First-principles data

LDA gives CsO2Tl in No. 166 (-2.25% biaxial strain in (0001), no Poisson relaxation) (remark: without LO-TO splitting) a top zone-centre optical mode of 441 cm-1. PET-OMAD-S (machine-learned potential) predicts that beta1-Cu3Al in Fm-3m (+2% uniaxial strain along [001], other dimensions held) (remark: without LO-TO splitting) has a top zone-centre optical mode of 279 cm-1. PBEsol gives Nb2RuNi in P4/mmm (on the lattice of W2RuNi) (remark: without LO-TO splitting) a top zone-centre optical mode of 301 cm-1. PET-MAD-S 1.6 (machine-learned potential) predicts that Ag2Ga2Sc in No. 139 (remark: without LO-TO splitting) has a top zone-centre optical mode of 280 cm-1. PBEsol predicts that Ca2Cu4O3Se in No. 8 (remark: without LO-TO splitting) has a top zone-centre optical mode of 431 cm-1. SevenNet-l3i5 (machine-learned potential) gives CdGeK2O4 in No. 82 (remark: without LO-TO splitting) a top zone-centre optical mode of 693 cm-1. rVV10 predicts that SnMoTe4 in Cm (remark: without LO-TO splitting) has a top zone-centre optical mode of 203 cm-1. PET-OMat-S (machine-learned potential) gives Cu2GeMgSe4 in No. 121 (ε_[001] = +3%, uniaxial) (remark: without LO-TO splitting) a top zone-centre optical mode of 286 cm-1. GFN1-xTB (tight binding) gives NbRh7 in No. 225 (remark: without LO-TO splitting) a top zone-centre optical mode of 222 cm-1. PBEsol gives GaGeMn in No. 129 (ε_biax = -1.2% in the (100) plane) (remark: without LO-TO splitting) a top zone-centre optical mode of 286 cm-1. PBEsol gives SiZr in No. 216 (remark: without LO-TO splitting) a top zone-centre optical mode of 307 cm-1. r²SCAN predicts that MnPtNi4 in Cmmm (-1.5% uniaxial strain along [100]) (remark: without LO-TO splitting) has a top zone-centre optical mode of 270 cm-1. PBEsol predicts that CoW in No. 51 (ε_biax = +0.75% in the (001) plane) (remark: without LO-TO splitting) has a top zone-centre optical mode of 268 cm-1. PBEsol gives O4ScTa in No. 109 (remark: without LO-TO splitting) a top zone-centre optical mode of 832 cm-1. PBEsol gives Sc3As2S in P-3m1 (+3.6% biaxial strain in the (0001) plane, other dimensions held) (remark: without LO-TO splitting) a top zone-centre optical mode of 264 cm-1. PBEsol predicts that Au2Cu in No. 12 (remark: without LO-TO splitting) has a top zone-centre optical mode of 178 cm-1.